At the TASK level, N replacing O, with added H, close to the interface of the a-SiO₂/a-InGaZnO₄ heterostructure, model no. 2 (1.5 Å from interface 1 on the amorphous InGaZnO₄ side) (remark: one site in one model; the glass itself may hold the carrier; the passivant doesn't stay bonded at the defect; a nearby site is lower; a lower state of another sort isn't counted; includes a wider rearrangement of the stack; an unsure charge correction; its depth differs with its charge; the same calculation in HSE06 missed its lab check) shows a (+4/0) charge transition level above the VBM of amorphous InGaZnO₄ of 0.49 eV.